compound, symmetry, system, functional, result
Mg1 Mn4 S4 Te1, I-4m2, -, TASK, net magnetization 2.00 μB/atom
VMoP2, P63/mmc, -, DFT-PBEsol, elastic tensor component C33 450.5 GPa; elastic tensor component C44 220.1 GPa; Poisson's ratio (Voigt–Reuss–Hill average) 0.223; polycrystalline P-wave velocity 7.946 km/s; v_t (polycrystal) 4.745 km/s; elastic Debye temperature θ_D 656.5 K
VSCl, C2/m, -0.8% uniaxial strain along [010], PBEsol+DMFT, largest persistent d-electron local moment in the paramagnet 0.701 Bohr magnetons; max. instantaneous d moment 1.899 Bohr magnetons; quasiparticle mass enhancement factor m*/m_b 1.885
B3 In4 P6 Sb1, R3m, -, hybrid DFT (HSE06), cell volume per atom 20.4 A^3/atom
CuH2OCl, Pmma, -, DFT (r2SCAN), ΔE_f -0.75 eV atom⁻¹
Sn1 Ti3, Pmmn, +1% uniaxial strain along [001], DFT-PBEsol, cell volume per atom 17.4 A^3/atom
B2 Ir2 Sr1, Fddd, -, DFT (LDA), DOS within ~0.2 eV of E_F 0.178 states/eV per atom
Ag7Cu, R-3m, -2% biaxial strain in the (0001) plane, DFT-PBEsol, cell volume per atom 15.7 A^3/atom
Ag2 Mo1 Te4, I-42m, -, rev-vdW-DF2, calculated direct band gap 0.468 eV
Be1 Cd1 Mg1 S4 Zn1, I-4, -, PET-OMAD-S (machine-learned potential), cell volume per atom 19.8 A^3/atom
Ca2 Ga3 Ge1 N4 Sr2, Pm, on the lattice of Sr2Ca2Si3GeN4, HISS, calculated electronic band gap 0.00 eV
Cr1 Ga1 Ru2 Zn1, Pmmn, -, DFT-PBEsol, net magnetization 0.22 μB/atom
Ba4Co4SiGe3, I4mm, -0.5% biaxial strain in the (001) plane, DFT-PBEsol, calculated electronic band gap 0.00 eV
Co2Ga2Sn, P-3m1, -, DFT (r2SCAN), DOS within ~0.2 eV of E_F 0.697 states/eV per atom; Hill shear modulus 64.80 GPa; Young's modulus (Voigt–Reuss–Hill average) 169.2 GPa; elastic tensor component C11 234.6 GPa; elastic tensor component C12 106.8 GPa; elastic tensor component C13 82.60 GPa
Y5Ge3, P63/mcm, at 1.5 GPa, DFT (r2SCAN), DOS within ~0.4 eV of E_F 0.518 states/eV per atom
Cs2YbBrCl3, Cmcm, -, MACE-MPA-0 (machine-learned potential), Hill shear modulus 9.74 GPa; Young's modulus (Voigt–Reuss–Hill average) 24.23 GPa; maximum zone-centre phonon frequency ω_max of the modelled cell 248.4 cm^-1; ΔE relative to the Immm configuration -27.95 meV atom⁻¹; Poisson's ratio (Voigt–Reuss–Hill average) 0.244; polycrystalline P-wave velocity 2.716 km/s